Calculated properties

Crystal & Space group & Case & Method & Remark & Result \\
\hline
amorphous multicomponent oxide with In, Ga and Zn cations in a mole ratio of 1:3:6 & - & Zn atom (bonded to 4 O; 3.98 Å from the defect) at an O vacancy (charge +2; the missing O was bonded to 1 Ga and 2 Zn; nearest metals Zn at 1.9 Å, Ga at 2.4 Å, Zn at 2.5 Å, Ga at 2.8 Å and Zn at 3.6 Å) & LAK on r2SCAN geometries & such values missed their lab check; a learned potential made the glass; the sign means little, as η is near 1 & nuclear quadrupole coupling constant C_Q of ⁶⁷Zn 21.6 MHz \\
electron-impact ion-pair formation from gas-phase InF2Cl giving InFCl⁺ and F⁻ & - & - & CCSD(T)//ωB97X-D3(BJ) & not checked against measurements & thermochemical threshold Eth(0 K) 9.67 eV \\
SiMe4 adsorbed on bare Si0.5Ge0.5(100), with buckled dimers (p(2×2)) & - & coverage 0.82 per nm², intact & r2SCAN+rVV10 & one random arrangement of the alloy & closest-contact distance between adsorbate H and surface Si atoms not bonded to each other 2.74 Å; largest change in Si–C bond distance upon adsorption 0.012 Å \\
Si–Ge bond cleavage in Si(SiH3)2(OH)-GeH3 (a cluster model of SiGe) by HF in aqueous solution & - & extra explicit waters: 3, etchant: 1 M, mechanism: associative & LC-ωPBE-D3(BJ)/SMD//B3LYP-D4 & this method missed its lab check; ωB97M-V's barriers for Ge and SiGe are far above those from measured etch rates & overall free-energy barrier ΔG‡ (25 °C, largest climb from the reactants or any earlier minimum) 93.3 kJ/mol; log10(k_Eyring/s⁻¹) per bond at 25 °C with 1 mol/L etchant -3.5 \\
gallium nitride & - & point defect O(N), charge +1, atom: N with 4 Ga at 1.92 to 1.96 Å, 3.2 Å from the defect & r2SCAN ΔSCF & such values missed their lab check & ΔBE(N 1s) vs. defect-free bulk 0.50 eV; initial-state N 1s binding-energy shift with respect to the pristine crystal 0.50 eV; core-hole screening component of the nitrogen 1s XPS chemical shift vs. the defect-free crystal 0.00 eV \\
the 180° domain wall on (010) in polar orthorhombic (Pca21) Hf0.750Ce0.250O2 & - & with the tetragonal pattern reversed and the polar layers in register, which is locally Pbca, one random arrangement of 168 sites & r2SCAN on r2SCAN+rVV10 geometries & not checked against measurements & domain wall formation energy (DWE) -4 mJ/m²; mean barrier for the wall to move one step, held flat (with oxygen crossing the cation plane) 369 mJ/m² \\
hexagonal lanthanum oxide & - & point defect F(O), ground-state configuration in each charge state & HSE06 & its two charges lie on unlike sites or axes; not checked against measurements & (−/+) CTL above the VBM 5.04 eV; d(ET − EV)/dp, +1/-1 level 15 meV/GPa; linear pressure coefficient of E_CBM − ε(+1/-1) -10 meV/GPa \\
single Cu adatom on the Ru(0001) surface alloy with 25 at.% W in the outermost layer & - & - & transition-state theory on RPBE with r2SCAN+rVV10's prefactor & not checked against measurements; the added element's arrangement is assumed; only a scale, as the barrier is under 3 kT & rate constant k_hop(250 °C) per path, easiest direction 1.2e+11 s⁻¹; rate constant k_hop(400 °C) per path, easiest direction 2.2e+11 s⁻¹ \\
nickel monoaluminide & Pm-3m, cubic & suspended (100)-oriented film, 0.72 nm in thickness,, 5 atomic layers thick, Al-terminated top and bottom, top side covered with 6.1 ordered H adatoms per nm² & RPBE on rescaled r2SCAN geometries & this method missed its lab check on elements' work functions & mean work function φ (upper and lower surfaces) 4.36 eV \\
HNMe2 adsorbed on bare W(110) & - & coverage 0.88 per nm², intact & rev-vdW-DF2 & the same calculation in r2SCAN+rVV10 missed its lab check & adsorbate binding energy Eb (more negative = stronger binding) -1.40 eV \\
amorphous InGaZnO4 (cooled at 3 K/ps) & - & Zn atom (bonded to 4 O; 2.58 Å from the defect) at interstitial H (charge +1; as a hydroxyl; nearest metals Zn at 2.6 Å, Ga at 2.6 Å, Zn at 2.7 Å, In at 2.8 Å and In at 3.2 Å) & r²SCAN & not checked against measurements; a learned potential made the glass; includes a lasting rearrangement of the glass; without the cell's charged background, about 0.2 eV higher per unit of positive charge; with the core hole its sign may differ & initial-state chemical shift of the Zn 1s binding energy from its mean in the defect-free film 0.24 eV; initial-state chemical shift of the Zn 1s XPS binding energy from the same atom's defect-free value 0.18 eV \\
*SiHBr3 → *SiHBr2 + *Br on t-WSi2(112) (tetragonal phase, Si-terminated) & - & - & harmonic transition-state theory on rev-vdW-DF2 & this method missed its lab check on barriers & log10(kf/s⁻¹) at 200 °C 9.3; log10(kf/s⁻¹) at 300 °C 9.9; log10(kf/s⁻¹) at 400 °C 10.3; log10 of the backward rate constant in site⁻¹ s⁻¹ at 300 °C and unit coverages -3.5; log10 of the reactive sticking probability at 300 °C -2.9 \\
perovskite compound BaZrO3 & - & film orientation: (001), biaxial strain: -2%, space group: I4/mcm, axes: pseudocubic with a ≤ b, single domain, fixed strain, 0 K & LDA & not checked against measurements & mean static relative permittivity 39.7; static dielectric constant perpendicular to the film 54.0; total (electronic + ionic) dielectric constant along a 32.5; b-axis static dielectric constant 32.5; static dielectric tensor component εcc 54.0 \\
AuAl2 & Fm-3m & F migration by the interstitial mechanism, under 1 bar of F2, as if the solution stayed dilute and no compound formed & RPBE + harmonic transition-state theory on rescaled r2SCAN geometries and vibrations & not checked against measurements; the barrier differs much at the rougher settings that chose the path; in at least one functional the barrier is too small to resolve; beyond the dilute limit, so only a formal value & log10 permeability in atoms/(m·s) at 100 °C 38.4; log10 permeability in atoms/(m·s) at 400 °C 29.6; log10 permeability in atoms/(m·s) at 800 °C 25.6 \\
gas-phase dissociative electron attachment e⁻ + InMe2(GeH3) → InMe(GeH3)⁻ + CH3 & - & - & B2GP-PLYP-D3(BJ)//ωB97X-D3(BJ) & not checked against measurements & thermochemical threshold Eth(0 K) 0.84 eV \\
an extra O atom in amorphous Ru37Ta37N26 & - & in one cell, at the most stable site, with nearby atoms Ta 2.05, Ta 2.15, Ta 2.17 Å away, without zero-point energy & RPBE on rescaled r2SCAN geometries & not checked against measurements; a learned potential made the glass & energy of solution per solute atom at the most favorable site with respect to gas-phase triplet O2 -3.11 eV \\
aqueous-phase peracetic acid oxidation of the Si-Ge bond in a SiH(GeH3)(OH)-GeH3 cluster representing SiGe & - & multistep oxidation in 1 M etchant with 3 extra explicit solvent waters & ωB97M-V/C-PCM//B3LYP-D4 & this method missed its lab check; the change with temperature is unreliable; ωB97M-V's barriers for Ge and SiGe are far above those from measured etch rates & log10(k_Eyring/s⁻¹) per bond at 80 °C with 1 mol/L etchant -1.2 \\
amorphous HfO2 (6.7 F nm⁻²) & - & reaction Hf* + 4 F* + 4 Hacac(g) → Hf vacancy + Hf(acac)4(g) + 4 HF(g) at a top Hf atom (originally bonded to 5 F and 1 O), 1.19 nm² supercell & RPBE//r2SCAN+rVV10 & r2SCAN+rVV10 missed its lab check on which materials etch; one patch of a glass that a learned potential made; the surface is metastable, as it has a lower form & overall reaction energy per removed atom 3.41 eV \\
gaseous LaFCl2⁺ & - & doublet, cation of: dichlorofluorolanthanum & ωB97X-D3(BJ) & - & harmonic vibrational wavenumber (mode 1 of 6, in increasing order) 67 cm⁻¹; harmonic vibrational wavenumber (mode 2 of 6, in increasing order) 84 cm⁻¹; harmonic vibrational wavenumber (mode 3 of 6, in increasing order) 218 cm⁻¹; harmonic vibrational wavenumber (mode 4 of 6, in increasing order) 235 cm⁻¹; harmonic vibrational wavenumber (mode 5 of 6, in increasing order) 338 cm⁻¹; harmonic vibrational wavenumber (mode 6 of 6, in increasing order) 606 cm⁻¹ \\
β-Si3N4(0001) surface with OH and NH densities of 6.0 and 6.0 nm⁻², respectively & - & (2,4-dimethylpentadienyl)(ethylcyclopentadienyl)ruthenium adsorbed, surface cell area 1.50 nm² & rev-vdW-DF2//r2SCAN+rVV10 & not checked against measurements; the slab has a lower form & ΔE_ads for the molecularly adsorbed state (negative = stable) -0.87 eV \\
cyclo-C(CH2CH3)(O)CHCHCHCH adsorbed on Ir(111) & - & - & RPBE//rev-vdW-DF2 & the same calculation in rev-vdW-DF2 missed its lab check & formation energy (gas-phase references: CH4, H2O, H2) 8.39 eV \\
bixbyite-type In2O3(111) prefluorinated with 3.4 F/nm² in bridge sites, after uptake of 2.3 HF/nm² & - & 1.78 nm² supercell & RPBE//r2SCAN+rVV10 & a rebuilt layer, which a real surface needn't reach & change in the vacuum level from the unmodified surface, with potentials aligned deep in the slab 0.21 eV \\
bare WC(0001), ending in W & - & reaction Ru(EtCp)2 → C14H17Ru* + H* (by C-H scission; Ru(EtCp)2 = bis(ethylcyclopentadienyl)ruthenium) at a full inhibitor layer of aniline (bound by aniline → C6H6N* + ½ H2; 3.4 per nm²), surface cell area 0.88 nm² & r2SCAN+rVV10 & an unconfirmed saddle; other bonds change too & partial charge of the reacting W atom at the transition state from Bader analysis 1.04 e; partial charge of the reacting C atom at the transition state from Bader analysis -0.25 e; partial charge of the reacting H atom at the transition state from Bader analysis -0.21 e \\
O_i defect in amorphous Ga-Zn oxide, cation ratio Ga:Zn = 5:1 & - & at a site where it rests at charge 0 as a peroxide ion, with O bonded to Ga at 1.89 Å, and O bonded to Ga at 1.93 Å, Ga at 1.96 Å, Fermi level at the conduction band minimum, against ½O2 & HSE06 & a learned potential made the glass; not checked against measurements, and a related check on crystals missed; one site in one model & ΔEf (charge 0) 0.94 eV; ΔEf (charge -2) -1.68 eV \\
bare RuAl(110) & - & O atom (bonded to N) of intact adsorbed NO, coverage 1.00 per nm² & r2SCAN+rVV10 & at best metastable, as a reacted form is lower & bond distance R(O–N) 1.16 Å; Δz above the uppermost heavy atom of the adsorbate-free surface 3.2 Å \\
fluorinated wurtzite ZnO(0001), with 5.6 bridging F per nm² & - & surface F atom (bonded to 3 Zn; level with the surface's top heavy atom; one of 6 alike) & r2SCAN on r2SCAN+rVV10 geometries & the slab has an unscreened polarization field & F Bader charge (ground state) -0.78 e; Bader charge on F in the core-hole state, including the charge of the hole -0.04 e \\
aqueous cleavage of the Si-Si bond of SiH-Si across the dimer of a nine-atom cage cut from Si(100) and capped with H (a cluster model of silicon) by HF & - & direct mechanism with no adduct intermediate, 3 additional explicit waters, etchant concentration 1 mol/L & ωB97M-V/SMD//B3LYP-D4 & this method missed its lab check; no saddle was found, so a constrained structure stands in for it & electronic energy of the first transition state relative to the separated reactants (Si-F forms, Si-Si breaks and 2 H transfers) 45.6 kJ/mol \\
gas-phase reaction Co(CO)2(NO)(NCMe) → Co(CO)(NO)(NCMe) + CO & - & NCMe: acetonitrile & a collision-limit estimate on r2SCAN-D4//PBE0-D3(BJ) & not checked against measurements; the functionals disagree widely; the program warned about an electronic state & upper limit of log10 k∞ (k∞ in s⁻¹) at 200 °C 0.4; upper limit of log10 k∞ (k∞ in s⁻¹) at 300 °C 3.6; upper limit of log10 k∞ (k∞ in s⁻¹) at 400 °C 5.8 \\
amorphous SiO2 with a methylated surface, used as a model of SiOCH, having 2.8 Si-CH3 and 1.4 OH per square nanometer & - & Si2H6 adsorbed, surface cell area 1.45 nm² & transition-state theory on rev-vdW-DF2//r2SCAN+rVV10 & not checked against measurements; one patch of a glass that a learned potential made; the slab may have a lower form & Arrhenius E_des for intact molecular desorption at 250 °C 0.31 eV; log10(k_des/s⁻¹) for molecular desorption at 150 °C 11.5; log10(k_des/s⁻¹) for molecular desorption at 250 °C 12.2; log10(k_des/s⁻¹) for molecular desorption at 350 °C 12.7; log10(k_des/s⁻¹) for molecular desorption at 450 °C 13.0 \\
formation of MoH(NH2)Cl4 from MoCl4 and NH3 by gas-phase oxidative addition & - & - & CCSD(T)//ωB97X-D3(BJ) & the same calculation in ωB97M-V missed its lab check on transition metals' reaction enthalpies; a species has a lower, rearranged form & ΔH of reaction at 298 K 93.1 kJ/mol \\
amorphous oxide of In and Ga in the atomic ratio 2:1 & - & In atom (bonded to 5 O and 1 H; to 6 O without the defect; 1.94 Å from the defect) at an O vacancy holding one H (charge +1; as H on metal; the missing O was bonded to 3 In and 1 Ga; nearest metals In at 2.1 Å, Ga at 2.1 Å, In at 2.4 Å, In at 2.6 Å and In at 3.3 Å) & r²SCAN & not checked against measurements; a learned potential made the glass; without the cell's charged background, about 0.2 eV higher per unit of positive charge; with the core hole its sign may differ & initial-state chemical shift of the In 1s binding energy from its mean in the defect-free film 0.20 eV; initial-state chemical shift of the In 1s XPS binding energy from the same atom's defect-free value 0.46 eV \\
Ge(111) surface with Cl termination & - & reaction SiH3(g) + Cl* → SiH3Cl(g) (abstraction by a radical) at a surface Ge atom, 1.25 nm² supercell & rev-vdW-DF2//r2SCAN+rVV10 & r2SCAN+rVV10 missed its lab check on barriers; its electronic state is in doubt & ΔE‡_rev (adsorbed products) 1.31 eV; overall activation energy, largest rise from any state to a later one, with desorption included 0.33 eV \\